Calculated properties

According to r2SCAN ΔSCF, an O atom (neighbours Zn at 1.94 Å (which has 4 O), In at 2.05 Å (4 O), In at 2.10 Å (5 O); 3.28 Å from the defect) at an O vacancy holding one H (charge +1; as H on metal; the missing O was bonded to 1 In and 2 Zn; nearest metals Zn at 1.9 Å, In at 1.9 Å, Zn at 2.4 Å, In at 3.4 Å and In at 3.5 Å) in a-InZnO (In:Zn = 2:1) (remark: not checked against measurements; a learned potential made the glass; without the cell's charged background, about 0.2 eV higher per unit of positive charge) has an O 1s core-level shift (CLS) from the mean O binding energy in the pristine film of -0.18 eV.